Computed values

Crystal; Symmetry; Functional; Result
ReCl4; Fdd2; r2SCAN+rVV10; "largest altermagnetic splitting between spin-up and spin-down bands 0.37 eV; average altermagnetic spin splitting 0.064 eV; stabilization energy of the best altermagnetic state over the best non-altermagnetic state 8.7 meV per magnetic atom"
melilite-type CoCa2Si2O7; -; r2SCAN+U; "largest altermagnetic splitting between spin-up and spin-down bands 0.00 eV; average altermagnetic spin splitting 0.000 eV; stabilization energy of the best altermagnetic state over the best non-altermagnetic state 0.0 meV per magnetic atom"
MnCl2; I-42d; r2SCAN+U; "largest altermagnetic splitting between spin-up and spin-down bands 0.10 eV; stabilization energy of the best altermagnetic state over the best non-altermagnetic state 21.6 meV per magnetic atom"
TlCu2F5; C2/c; DFT (r2SCAN); "largest altermagnetic splitting between spin-up and spin-down bands 0.23 eV; average altermagnetic spin splitting 0.053 eV; stabilization energy of the best altermagnetic state over the best non-altermagnetic state 5.3 meV per magnetic atom"
MoBrF2; I4_1/amd; r2SCAN+U; "largest altermagnetic splitting between spin-up and spin-down bands 0.52 eV; average altermagnetic spin splitting 0.092 eV; stabilization energy of the best altermagnetic state over the best non-altermagnetic state 13.1 meV per magnetic atom"
Mn2HfK4As4; I-42m; r2SCAN+rVV10; "largest altermagnetic splitting between spin-up and spin-down bands 0.91 eV; average altermagnetic spin splitting 0.299 eV; stabilization energy of the best altermagnetic state over the best non-altermagnetic state 0.9 meV per magnetic atom"
NiGeO3; R3c; r2SCAN+U; "largest altermagnetic splitting between spin-up and spin-down bands 0.18 eV; average altermagnetic spin splitting 0.033 eV; stabilization energy of the best altermagnetic state over the best non-altermagnetic state 0.8 meV per magnetic atom"
Mn2O(AsO4); C2/c; DFT (r2SCAN); "largest altermagnetic splitting between spin-up and spin-down bands 0.29 eV; average altermagnetic spin splitting 0.072 eV; stabilization energy of the best altermagnetic state over the best non-altermagnetic state 0.0 meV per magnetic atom"
NiSb2O4; P42/mbc; r2SCAN+U; "largest altermagnetic splitting between spin-up and spin-down bands 0.23 eV; stabilization energy of the best altermagnetic state over the best non-altermagnetic state 2.9 meV per magnetic atom"
VPSe3; Cmc2_1; DFT (r2SCAN); "largest altermagnetic splitting between spin-up and spin-down bands 0.02 eV; average altermagnetic spin splitting 0.005 eV; stabilization energy of the best altermagnetic state over the best non-altermagnetic state 0.0 meV per magnetic atom"
Sr2MnO5B; Ima2; r2SCAN+U; "largest altermagnetic splitting between spin-up and spin-down bands 0.10 eV; average altermagnetic spin splitting 0.010 eV; stabilization energy of the best altermagnetic state over the best non-altermagnetic state 0.0 meV per magnetic atom"
NbFeO4; I4_1md; r2SCAN+U; "largest altermagnetic splitting between spin-up and spin-down bands 0.61 eV; average altermagnetic spin splitting 0.102 eV; stabilization energy of the best altermagnetic state over the best non-altermagnetic state 28.0 meV per magnetic atom"